Simulation summary

Calculations on potassium lithium protactinium sulfide (KLiPa2S5) (I4/mcm) with r2SCAN shifted to the HSE06 gap yield a refractive index at long wavelengths of 3.39, an electronic permittivity of 11.5, a refractive index at 589 nm of 2.03, a birefringence at long wavelengths of 1.348, a birefringence at 589 nm of 0.696 and an onset of direct absorption at 1 per μm of 0.83 eV. With r2SCAN+rVV10, we obtain for SrRhBi intermetallic (P2_1/c) a permittivity at 633 nm (ε1) of 0.47 and a permittivity at 633 nm (ε2) of 15.